Computed values

| crystal | case | theory | remark | result |
|---|---|---|---|---|
| AlH2Cl* → AlH2* + Cl* on the Al-terminated RuAl(100) surface | - | rev-vdW-DF2 | this method missed its lab check | barrier height from the adsorbed reactant to the transition state 0.50 eV; E_TS relative to the gas-phase reactant -1.94 eV |
| CH2CH(ads) → CH2C(ads) + H(ads) on NiSi(010) (Ni/Si termination, b < a < c) | - | r²SCAN+rVV10//rev-vdW-DF2 | the same calculation in rev-vdW-DF2 missed its lab check; the barrier may be too low, as DFT didn't follow the whole path | barrier height from the adsorbed reactant to the transition state 1.04 eV |
| CH3NC(CH3)(O)NCH3(ads) → CH3NC(CH3)(O)NCH2(ads) + H(ads) on the Co(0001) surface | - | rev-vdW-DF2 | this method missed its lab check | barrier height from the adsorbed reactant to the transition state 0.56 eV |
| *Mo(PF3)6 → *Mo(PF3)5 + *PF3 on the Si-terminated (112) facet of tetragonal-phase MoSi2 | - | rev-vdW-DF2 | this method missed its lab check | barrier height from the adsorbed reactant to the transition state 1.35 eV; E_TS relative to the gas-phase reactant 0.83 eV |
| the reaction chain-C6* → CCCCC* + C* on Si-terminated MnP-type RhSi(011) (axes b < a < c) | chain-C6: a chain of bare carbon atoms | optB88-vdW//rev-vdW-DF2 | the same calculation in rev-vdW-DF2 missed its lab check | barrier height from the adsorbed reactant to the transition state 2.11 eV |
| SiH2Br* → SiHBr* + H* on the Si-terminated Mo3Si(110) surface | - | optB88-vdW//rev-vdW-DF2 | the same calculation in rev-vdW-DF2 missed its lab check | barrier height from the adsorbed reactant to the transition state 0.41 eV |
| the reaction CHCCC* → CHC* + C2* on Mo(110) | - | rev-vdW-DF2 | this method missed its lab check | barrier height from the adsorbed reactant to the transition state 0.56 eV |
| Ti(CH3)2(ads) → Ti(CH3)(ads) + CH3(ads) on C49-TiSi2(021) (Si termination, a < c < b) | - | RPBE//rev-vdW-DF2 | a bond is so stretched that an adsorbate may be little more than its pieces; the path may not begin at the reactant's pose; DFT didn't follow the whole path | barrier height from the adsorbed reactant to the transition state 0.17 eV |
| W(CH3NCH2)(ads) → W(ads) + CH3NCH2(ads) on W(110) | - | rev-vdW-DF2 | this method missed its lab check | barrier height from the adsorbed reactant to the transition state 0.55 eV |
| CH2C(CH)NCH* → CHC(CH)NCH* + H* on the Si-terminated CoSi2(111) surface | - | r²SCAN+rVV10//rev-vdW-DF2 | the same calculation in rev-vdW-DF2 missed its lab check | barrier height from the adsorbed reactant to the transition state 0.91 eV |
| Al(CH2CHCH2)Cl* → AlCl* + CH2CHCH2* on Al/Rh-terminated RhAl(110) | - | rev-vdW-DF2 | this method missed its lab check | barrier height from the adsorbed reactant to the transition state 0.22 eV |
| WO2Cl(a) → WO2(a) + Cl(a) on the Si-terminated (112) face of the tetragonal polymorph of WSi2 | - | r²SCAN+rVV10//rev-vdW-DF2 | the same calculation in rev-vdW-DF2 missed its lab check; the saddle has no imaginary mode on a rigid slab; the surface itself rearranges | barrier height from the adsorbed reactant to the transition state 0.41 eV |
| the reaction CCHCCHO* → CCHCCO* + H* on Ru(10-15) | - | optB88-vdW//rev-vdW-DF2 | the same calculation in rev-vdW-DF2 missed its lab check | barrier height from the adsorbed reactant to the transition state 1.09 eV |
| elementary step CHCHNH2* → CHCHNH* + H* at the Al/Ni-terminated (110) surface of NiAl | - | rev-vdW-DF2 | this method missed its lab check | barrier height from the adsorbed reactant to the transition state 0.61 eV |
| the reaction SiHI3* → SiI3* + H* on Ni-terminated δ-Ni2Si(100) (axes b < a < c) | - | optB88-vdW//rev-vdW-DF2 | the same calculation in rev-vdW-DF2 missed its lab check; it probably has a faster way to split | barrier height from the adsorbed reactant to the transition state 0.02 eV; E_TS relative to the gas-phase reactant -2.31 eV |
| CH2CH2I(ads) → CH2CHI(ads) + H(ads) on the Ni(111) surface | - | optB88-vdW//rev-vdW-DF2 | the same calculation in rev-vdW-DF2 missed its lab check; the path may rise further; only an estimate, as no saddle converged; a reactant or product has no intact minimum; further bonds break past the saddle | barrier height from the adsorbed reactant to the transition state 0.04 eV |
| SiH2Cl2* → SiH2Cl* + Cl* on Si-terminated TiSi(210) (b < c < a) | - | r²SCAN+rVV10//rev-vdW-DF2 | the same calculation in rev-vdW-DF2 missed its lab check; it probably has a faster way to split | barrier height from the adsorbed reactant to the transition state 0.11 eV; E_TS relative to the gas-phase reactant -1.36 eV |
| CH2N(a) → CH2(a) + N(a) on the Al-terminated (001) face of θ-CuAl2 | - | rev-vdW-DF2 | this method missed its lab check | barrier height from the adsorbed reactant to the transition state 1.10 eV |
| reaction CHC* → CH* + C* on Al/Sc-terminated Al3Sc(111) precovered with 13.8 N per nm² | A = 1.16 nm² | optB88-vdW//rev-vdW-DF2 | the same calculation in rev-vdW-DF2 missed its lab check on clean surfaces' barriers; the surface itself rearranges; the layer rearranges into a lower form than its reference; the layer has a lower arrangement that the search missed; the barrier may be too high, as the path starts above the reactants' lowest state; counts from the reactant's rearranged layer; the top may be too high, as its layer is in a higher form than the reactant's; the layer is metastable | barrier height from the adsorbed reactant to the transition state 2.99 eV |
| rearrangement of Ti(NH3)F2* into Ti(NH2)(HF)F* on the N/Ti termination of TiN(100) | - | r²SCAN+rVV10//rev-vdW-DF2 | the same calculation in rev-vdW-DF2 missed its lab check; probably too high; only an estimate, as no saddle converged | barrier height from the adsorbed reactant to the transition state 2.29 eV |
| the reaction HCHO* → HCO* + H* on Si-terminated NbSi2(10-12) | - | optB88-vdW//rev-vdW-DF2 | the same calculation in rev-vdW-DF2 missed its lab check; the surface itself rearranges | barrier height from the adsorbed reactant to the transition state 1.20 eV; E_TS relative to the gas-phase reactant -0.78 eV |
| the reaction Co(CH2CHCH2)(CO)2* → Co(CH2CHCH2)(CO)* + CO* on Al/Co-terminated CoAl(110) | - | optB88-vdW//rev-vdW-DF2 | the same calculation in rev-vdW-DF2 missed its lab check; an earlier saddle may be higher | barrier height from the adsorbed reactant to the transition state 0.30 eV |
| Ta(NH2)Cl4* isomerization to Ta(HCl)(NH)Cl3* on ε-TaN(10-11) (N termination) | - | RPBE//rev-vdW-DF2 | a bond is so stretched that an adsorbate may be little more than its pieces; the barrier may be far too high, as the path may not begin at the reactant's lowest pose | barrier height from the adsorbed reactant to the transition state 1.36 eV |
| HCl* → Cl* + H* on the Si-terminated PtSi(011) surface (b < a < c setting) | - | RPBE//rev-vdW-DF2 | - | barrier height from the adsorbed reactant to the transition state 0.15 eV; E_TS relative to the gas-phase reactant 0.20 eV |